| Crystal | Space group | Theory | Average Bader volume of Ta [Å3] | Average Bader volume of Mo [Å3] | Average Bader volume of Mn [Å3] |
|---|---|---|---|---|---|
| Ta5MoMn4 | P4/mmm | r2SCAN | 14.8 | 16.9 | 14.0 |